Simulation summary

1. Ir3Ni3Ge2Si (space group P-62m, no. 189): r²SCAN theoretical band gap Eg 0.00 eV
2. germanium disulphide (space group I-42d, no. 122): r²SCAN theoretical band gap Eg 2.97 eV [experiment: GeS2 (amorphous): optical gap = 3.07 eV (298 K, Tauc gap)]
3. AuCdAlTe3 (space group Cm, no. 8): HSE06 theoretical band gap Eg 0.74 eV
4. ZrSnO4 (space group Cmmm, no. 65): vdW-DF-cx theoretical band gap Eg 1.76 eV